Simulation summary

1. Hf4Zr3C3N4 (space group I4mm): PET-MAD-S 1.6 (machine-learned potential) bulk modulus 215 GPa
2. orthorhombic VZrSi2 (space group Pmmm), on the lattice of ZrHfSi2: vdW-DF-cx density of states within about 0.2 eV of the Fermi level 0.816 states/eV per atom, mean Fermi velocity 3.527 10⁵ m/s
3. tetragonal SnTiPb2O6 (space group P4/mmm): r2SCAN meta-GGA computed smallest direct gap 2.167 eV
4. RuFe6 (space group C2/m): DFT-LDA net magnetic moment 1.99 μB/atom
5. orthorhombic Re2YSiC (space group Cmcm), +1.5% uniaxial strain along [001]: AM05 density of states within about 0.2 eV of the Fermi level 0.475 states/eV per atom
6. Ba3TaTi2O9 (space group Cmmm): DFT (PBEsol) lattice constant a 5.672 Å, lattice constant b 17.01 Å, lattice constant c 4.011 Å, density 7.144 g/cm³, mean distance to the nearest neighbour 2.151 Å, shortest distance from Ti to its first shell of neighbours 1.979 Å
7. wurtzite GaP, -1.6% uniaxial strain along [0001]: DFT (PBEsol) mean transverse strain 0.278 %
8. lonsdaleite Ge, +2.4% uniaxial strain along [11-20], other dimensions held: Tersoff (force field) energy relative to the unstrained cell 6.317 meV/atom, uniaxial stress, positive in tension 3.628 GPa
9. hexagonal SnGaRu6 (space group P-6m2): DFT (PBEsol) net magnetic moment 0.19 μB/atom
10. monoclinic SnGe (space group P2/c): DFT (PBE) volume 23.9 Å³/atom
11. PtAg3 (space group Pm-3m), +2.25% biaxial strain in the (001) plane: SevenNet-l3i5 (machine-learned potential) (remark: without LO-TO splitting) highest zone-center phonon frequency 165 cm-1
12. L10-ordered FePd: DFT-LDA volume 12.7 Å³/atom
13. monoclinic PdPt3GeSi3 (space group Pm): revPBE formation energy -0.56 eV/atom
14. hexagonal Zn9Co2Ca (space group P6/mmm), -1.2% biaxial strain in the (0001) plane: DFT (PBEsol) energy relative to the unstrained cell 2.310 meV/atom, mean in-plane stress, positive in tension -1.878 GPa
15. ScSbSeTe2, 2D slab, +2% biaxial strain in its plane: DFT (PBEsol) (remark: doubtful) ionization energy 5.27 eV
16. monoclinic Zn2Cd2MgSe5 (space group C2/m): DFT (PBE) formation energy -0.57 eV/atom